Q: What does LAK on r2SCAN geometries give for an O atom (bonded to 2 In and 1 Ga at 1.82 to 2.11 Å) in amorphous phase of In-Ga-Zn-O with 2:1:2 cation stoichiometry (quenched sample no. 2, free of defects) (remark: such values missed their lab check; a learned potential made the glass)?
A: The quadrupole coupling C_Q of ¹⁷O is 4.72 MHz.

Task: estimate the r²SCAN result for an In atom (neighbours O at 2.10, 2.14, 2.14 and 2.21 Å; H at 1.80 Å; nearest metal In at 3.32 Å; 1.8 Å from the defect) at an O vacancy holding one H (charge -1; as H on metal; the missing O was bonded to 4 In; nearest metals In at 1.7 Å, In at 1.9 Å, In at 2.2 Å, In at 3.1 Å and In at 3.7 Å) in amorphous phase of In-Ga-Zn-O with 10:1:1 cation stoichiometry (remark: not checked against measurements; a learned potential made the glass; it may ionize in a larger cell; metals trap two of the electrons, and in HSE06 such forms are almost never as stable as charge +1; without the cell's charged background, about 0.2 eV higher per unit of positive charge; with the core hole its sign may differ).
Answer: initial-state In 1s binding-energy shift (relative to its element's mean in the defect-free film) 0.33 eV and initial-state In 1s binding-energy shift (relative to the same atom without the defect) -0.03 eV

Q: What does r2SCAN ΔSCF on HSE06 geometries give for a Si atom (bonded to 3 O at 1.60 to 1.64 Å and 1 C at 1.88 Å; 1.3 Å into the amorphous SiO2 from the interface at the C face (000-1) of 4H-SiC) in a stack of SiO2/4H-SiC stack with (0001) and (000-1) interfaces (model 3) (remark: atoms' shifts narrowly missed their lab check; one small model of the interface; the frozen core made Si's shifts 12% too large in test molecules; includes this model's interface dipole)?
A: The core-level Si 2p binding-energy shift (relative to the mean line inside the 4H-SiC) is 1.83 eV.

Q: What does HSE06 on r2SCAN geometries give for an In atom (neighbours O at 2.09, 2.13, 2.15, 2.60 and 2.61 Å; nearest metal Zn at 3.04 Å; 2.01 Å from the defect) with the most spin in its sphere at an O vacancy (charge +1; the missing O was bonded to 2 In and 2 Zn; nearest metals Zn at 1.8 Å, Zn at 1.9 Å, In at 2.0 Å, In at 2.4 Å and Ga at 3.7 Å) in amorphous phase of In-Ga-Zn-O with 2:1:1 cation stoichiometry (remark: a learned potential made the glass; it may ionize in a larger cell; this form is never the stable one in HSE06)?
A: The net s spin on the atom (in its PAW sphere) is 0.074 electrons, the net p spin on the atom (in its PAW sphere) is 0.037 electrons and the net d spin on the atom (in its PAW sphere) is 0.005 electrons.

Q: What does LAK on r2SCAN geometries give for an In atom (neighbours O at 2.04, 2.06, 2.09, 2.21 and 2.42 Å; nearest metal Zn at 3.10 Å; 2.66 Å from the defect) at interstitial H (charge 0; as H on metal; nearest metals Zn at 1.7 Å, Zn at 2.3 Å, In at 2.7 Å, Ga at 2.7 Å and Zn at 3.0 Å) in amorphous phase of In-Ga-Zn-O with 1:1:2 cation stoichiometry (remark: a learned potential made the glass; this form is never the stable one in HSE06)?
A: The net s spin on the atom (in its PAW sphere) is -0.003 electrons, the net p spin on the atom (in its PAW sphere) is -0.003 electrons and the net d spin on the atom (in its PAW sphere) is 0.001 electrons.

Task: estimate the r²SCAN result for brittle cleavage parallel to the (100) crystallographic plane of Al3Sc (Pm-3m) (L12 structure, cut between atomic planes 2.04 Å apart, with Al and Sc outermost on one side and Al on the other).
Answer: rigid separation energy (at a rigid opening of 0.15 Å) 0.077 J/m², rigid separation energy (at a rigid opening of 0.3 Å) 0.275 J/m², rigid separation energy (at a rigid opening of 0.45 Å) 0.548 J/m², rigid separation energy (at a rigid opening of 0.6 Å) 0.861 J/m², rigid separation energy (at a rigid opening of 0.67 Å) 1.012 J/m² and rigid separation energy (at a rigid opening of 0.8 Å) 1.291 J/m²

Task: estimate the r2SCAN+rVV10 result for HfCl4 on the clean rutile SnO2(110) surface (coverage 0.78 per nm², reacted: split into HfCl3 (on O and Sn) and Cl (on Sn), 1 Hf-Cl bond opened) (remark: not checked against measurements; depends on the slab's thickness; other products may be lower).
Answer: reactive adsorption energy from the gas (negative if exothermic) -4.23 eV

Task: estimate the r2SCAN+rVV10 result for a C atom (bonded to H, N and 2 C; C-N 1.46 Å, C-C 1.52 to 1.53 Å) of gaseous 1,3-diisopropyltriazene (Htriaz) (free gas-phase molecule).
Answer: bond length C-H 1.09 Å

Task: estimate the PBEsol on HSE06 geometries result for F on O's site next to N on O's site in bixbyite In2O3 (Ia-3) (charge +1, spin 1/2, about C1 symmetry, nucleus: In with 5 O at 2.09 to 2.21 Å and 1 N at 2.54 Å, 2.54 Å from the atom with the most spin) (remark: the sign means little, as η is near 1).
Answer: quadrupole coupling eQVzz/h of ¹¹⁵In -112 MHz

Task: estimate the a collision-limit estimate on PBE0-D3(BJ) result for the gas-phase reaction Sc(NMe2)3 → Sc(NMe2)2 + NMe2 (remark: not checked against measurements).
Answer: log10 of an upper bound on the high-pressure rate constant in s⁻¹ (200 °C) -18.3, log10 of an upper bound on the high-pressure rate constant in s⁻¹ (300 °C) -11.6 and log10 of an upper bound on the high-pressure rate constant in s⁻¹ (400 °C) -7.0

Task: estimate the r2SCAN-D4//PBE0-D3(BJ) result for the gas-phase reaction SnCl2(NMe2)2 → SnCl2(NMe2) + NMe2 (remark: not checked against measurements).
Answer: bond dissociation enthalpy at 298 K 174.0 kJ/mol

Task: estimate the harmonic transition-state theory on RPBE//rev-vdW-DF2 result for the reaction cyclo[CH(SiCl)CHCHCHCH]* → cyclo[CH(Si)CHCHCHCH]* + Cl* on Si-terminated TaSi2(10-12).
Answer: log10 of the forward rate constant in s⁻¹ (200 °C) 8.1, log10 of the forward rate constant in s⁻¹ (300 °C) 8.9, log10 of the forward rate constant in s⁻¹ (400 °C) 9.4 and log10 of the backward rate constant in s⁻¹ (300 °C, per site at unit coverages) 4.6